First-principles data

| Compound | System | Method | ¹⁷O isotropic hyperfine coupling constant [MHz] | Anisotropic ¹⁷O hyperfine coupling constant b (A∥ = a + 2b) [MHz] | Oxygen-17 quadrupole coupling constant (QCC) [MHz] | Site spin magnetisation (Voronoi-cell integration) [electrons] |
|---|---|---|---|---|---|---|
| monoclinic HfO2 | Tc substitutional on Hf, charge 0, spin 3/2, about C1 symmetry, nucleus: O with 1 Tc at 2.13 Å and 3 Hf at 2.15 to 2.27 Å, 2.13 Å from the atom with the most spin | DD-PBE0 on HSE06 geometries | -3.68 | 1.75 | -1.87 | 0.058 |